YPtSn (space group P-62m), (10-10) surface, 12.9 Å film by SOGGA (remark: doubtful: it includes the strain energy of another functional's geometry) => surface energy 1.5 J/m2
Pt14CrMo (space group P4/mmm), neutral interstitial B, 32 atoms per supercell, pure elements as reference by r2SCAN-L (remark: doubtful: it includes the strain energy of another functional's geometry) => formation energy 0.6 eV
Ga2YSb (space group P4/mmm), neutral antisite Y on the Sb sublattice, 32-atom supercell by HSE => density of states within about 0.4 eV of the Fermi level 0.370 states/eV per atom
epsilon-Al8Fe5 by AM05 => density of states within about 0.4 eV of the Fermi level 0.553 states/eV per atom, spin polarisation near the Fermi level -51.42 %, largest spin moment on one atom 1.794 μB
Ni3Sb (space group I4/mmm), (100) surface, 9.2 Å thick by GGA-PBEsol => work function 4.7 eV
HfSc4N4 (space group I4/m) by OFR2 (remark: doubtful: it includes the strain energy of another functional's geometry) => formation energy -1.9 eV/atom
Sr2Ag2PBi (space group P3m1), (11-20) surface, 4.6 Å thick by HISS => ionization energy 3.7 eV
Mg5CaP4 (space group P-3m1), (11-20) surface, 6.3 Å thick by HSE => mean distance to the nearest neighbour 2.573 Å, distance between the film's outermost nuclei 4.433 Å, shortest distance between two atoms 2.486 Å
AlIn2PAs2 (space group P3m1), substitutional Ge impurity at the Al site (next to 1 As and 3 P), 1 of 8 replaced by r²SCAN (remark: doubtful: the moment doesn't fit the electron count, so bands are partly filled on this k-mesh) => calculated gap between filled and empty levels 0.000 eV
AlAuCa (space group P4/nmm), (100) surface, 10.7 Å thick by MS-B86bl => work function 3.5 eV
KICl2 (space group P63/mmc), (11-20) surface, 5.0 Å film by r²SCAN => electron affinity 3.7 eV
Ra2AsI (space group R-3m) by GGA-PBEsol => formation energy -1.4 eV/atom
Hf6N2O (space group P-31m), neutral vacancy on the N sublattice, 27 atoms per supercell, pure elements as reference by r2SCAN+SOC (remark: doubtful: it includes the strain energy of another functional's geometry) => formation energy 3.5 eV
Ir2MnHf (space group Fm-3m) by PET-OMat-S (machine-learned potential) => volume 16 Å³/atom
CrLaS3 (space group Pnma), (001) surface, 6.5 Å thick by r2SCAN+rVV10 => electron affinity 3.7 eV
AlNiPtLa (space group R3m), substitutional Fe impurity at the Al site, 1 of 8 replaced by GGA-PBEsol (remark: doubtful) => net spin moment of the cell 2.643 μB